GGA-PBEsol gives CuLiNaPS4 in I-4 ((001) biaxial strain, ε∥ = +1.6%, ε⊥ = 0) a lowest optical phonon frequency at Γ (imaginary shown as negative) of 68.85 cm⁻¹, an average high-frequency dielectric constant of 5.702, a static refractive index n(0) averaged over directions of 2.388 and a double refraction (ne − no) of -0.009.